Calculated properties

GAM predicts that a neutral Se vacancy (site 2 of 5) in Ta2Sn3Se10 (P-1) (30-atom cell, from the pure elements) (remark: doubtful: it includes the strain energy of another functional's geometry) has a formation energy of 0.63 eV.